Simulation summary

1. V_N–F complex near the Si(001)/Si₃N₄ interface, 3.7 Å from interface 1 on the amorphous Si₃N₄ side: HSE (remark: one site in one model; one charge is only metastable; this method missed its lab check) E(+1/0) − EV, with EV of Si -0.66 eV
2. dissociation of adsorbed CO into C* and O* on Si-terminated NiSi₂(111) precovered with 15.6 Si atoms nm⁻², 1.15 nm² surface supercell: RPBE//rev-vdW-DF2 (remark: the barrier may be too high, as the path starts above the reactants' lowest state; the surface itself rearranges; it binds differently on the clean surface) transition-state energy relative to that on the clean surface, both referenced to the gas phase -0.12 eV
3. aqueous AlCl₂(H₂O)-OAl(OH)₂(H₂O) + F⁻ reaction (Al–O cleavage, Al₂O₃ cluster model), with 3 extra explicit water molecules and 1 M etchant, route where the new group first attaches to the metal: PBE0-D3(BJ)/SMD//B3LYP-D4 (remark: this method missed its lab check; the change with temperature is unreliable; the metal has fewer neighbors than in many solids, so may react far more easily than its film; the metal may hold too few waters; ωB97M-V's barriers on metals are below measured ones; forms with a further bridge, which can be much lower, were left out) lg(k/s⁻¹) per bond from Eyring theory at 80 °C and c(etchant) = 1 mol/L 7.0
4. amorphous oxide of In and Zn in the atomic ratio 2:1, H atom (neighbours In at 1.79 Å (which has 4 O), In at 2.31 Å (5 O); nearest O at 2.82 and 2.83 Å) at an O vacancy holding two H (charge +2; as one H on metal and a hydroxyl; the missing O was bonded to 4 In; nearest metals In at 1.9 Å, In at 2.4 Å, In at 2.5 Å, In at 2.9 Å and Zn at 3.5 Å): r²SCAN (remark: such values missed their lab check, which had only other elements; a learned potential made the glass) ²H QCC (C_Q) 0.060 MHz, EFG tensor asymmetry 0.08
5. CaF₂ in Fm3̄m, No. 225, point defect Y_{Ca}, spin-polarized, total moment 1 μB at charge state 0 and 0 μB at charge state -1, not the lowest-energy structure but a metastable one at charge state -1: DD-r2SCAN (remark: one charge is never the lowest (negative U); from an extrapolated curve; such values missed their lab check) E_rel (q = -1, from the q = 0 geometry) 1.44 eV, Huang–Rhys factor in charge state -1, starting from the geometry of charge state 0 33
6. amorphous Si₄₀O₇₀ cell representing SiOₓ at x = 1.75, reaction Si-Si + HCl → Si-Cl + H-Si of one molecule with one Si-Si bond, for a typical Si–Si bond of 2.38 Å, with 3 O and 1 Si neighbors on the attacked atom and 3 O and 1 Si on the leaving atom, whose other bonds make angles of 107°, 108° and 118° with this bond: PBE0-D3(BJ) on r2SCAN+rVV10 geometries (remark: the glass is a bond-switching model) calculated Eg(Γ) before the molecule arrives 6.54 eV, calculated supercell band gap at Γ with the unreacted molecule nearby 6.49 eV, calculated Γ-point band gap of the cell at the transition state 5.70 eV, calculated product-state energy gap of the cell at the Gamma point 6.57 eV
7. a-In–Ga–Zn–O with cation ratio In:Ga:Zn = 3:2:1, Ga atom (bonded to 4 O; 2.95 Å from the defect) (the higher in coupling of 2 such) at an O vacancy (charge +2; the missing O was bonded to 1 In and 2 Ga; nearest metals Ga at 1.7 Å, In at 2.3 Å, Ga at 2.9 Å, Ga at 3.0 Å and In at 3.5 Å): LAK on r2SCAN geometries (remark: such values missed their lab check; a learned potential made the glass) ⁷¹Ga NMR quadrupolar coupling parameter C_Q 20.0 MHz
8. amorphous oxide of In and Zn in the atomic ratio 1:2, Zn atom (bonded to 4 O; 3.79 Å from the defect) at interstitial H (charge +1; as a hydroxyl; nearest metals Zn at 2.3 Å, Zn at 2.4 Å, Zn at 2.5 Å, In at 2.6 Å and Zn at 2.7 Å): r²SCAN (remark: not checked against measurements; a learned potential made the glass; includes a lasting rearrangement of the glass; without the cell's charged background, about 0.2 eV higher per unit of positive charge; with the core hole its sign may differ) initial-state ΔBE(Zn 1s) vs. the Zn mean in the defect-free film 0.02 eV, Zn 1s binding energy shift in the initial-state approximation, relative to the same atom without the defect 0.07 eV
9. (Mg, Si) co-doped layered hexagonal AlN with 16.7% Mg and 16.7% Si on the cation sites, layers held flat, Al₃₂Mg₈Si₈N₄₈ SQS supercell, one configuration, coherent with wurtzite (0001) at -3% biaxial strain: GGA-PBEsol (remark: not checked against measurements) a lattice parameter 3.032 Å, unit-cell edge c 4.829 Å
10. Al₃Zr in I4/mmm, No. 139, free-standing (001) nanofilm (thickness 3.66 nm), D0₂₃-type film of 25 atomic planes, Al termination on both sides, surface cut 2.14 Å above the first Al/Zr plane beneath, T = 300 K, I ∥ [110]: PBEsol on rescaled r2SCAN geometries (remark: not checked against measurements) ballistic conductance per unit width for a Fermi level shift of -0.2 eV 19.2 G₀/nm, ballistic conductance per unit width for a Fermi level shift of -0.1 eV 20.0 G₀/nm, ballistic conductance per unit width for a Fermi level shift of +0.1 eV 21.5 G₀/nm, ballistic conductance per unit width for a Fermi level shift of +0.2 eV 23.7 G₀/nm
11. the aqueous cleavage of the Si-O bond of Si(OH)3-OSi(NH2)3 (a cluster model of silicon oxynitride) by OH⁻, 3 further explicit waters, etchant at 1 mol/L, associative path: ωB97M-V/C-PCM//B3LYP-D4 (remark: this method missed its lab check; the change with temperature is unreliable) lg(k/s⁻¹) per bond from Eyring theory at 80 °C and c(etchant) = 1 mol/L 3.7
12. HfZrO4 in Pc, Al on Hf's site next to W on Hf's site, polar orthorhombic phase, Hf and Zr in alternate (001) planes, charge -1, spin 1, about C1 symmetry, nucleus: Zr with 7 O at 2.09 to 2.29 Å, 3.38 Å from the atom with the most spin: PBEsol on HSE06 geometries (remark: hardly checked against measurements for such a metal; the isotropic part is numerically unsure by about 3 MHz; the isotropic part lacks core polarization) ⁹¹Zr Fermi contact term A_iso -6.27 MHz